| Compound | Space group | Case | Functional | Remark | Highest phonon wavenumber at q = 0 (without LO–TO splitting) [1/cm] |
|---|---|---|---|---|---|
| K$_2$SnHfSe$_4$ | P2/m | applied [100]–[010] shear of +2.25% | r2SCAN meta-GGA | without LO-TO splitting | 184 |